Computed values

LDA run on Ga-doped polar orthorhombic ZrO2 (Pca2₁) with Ga on 6.25% of cation sites and charge-compensating vacancies on 1.56% of O sites, (111) film at +2% biaxial strain, one quasi-random Zr30Ga2O63 cell (remark: not checked against measurements) finished: mean strain-clamped static permittivity, electronic plus ionic = 30.7, out-of-plane static dielectric constant at fixed strain = 34.1, ε∞ (mean) = 5.41, low-frequency dielectric constant along [100], the long axis, at constant strain = 21.7, b-axis static k value at fixed strain = 30.8, polar-axis (c) static dielectric constant, strain-clamped = 39.7
optB88-vdW//rev-vdW-DF2 run on the reaction MoOCl2* → MoCl2* + O* on Mo(110) (remark: the same calculation in rev-vdW-DF2 missed its lab check; the saddle has no imaginary mode on a rigid slab) finished: activation barrier relative to the adsorbed reactant = 0.19 eV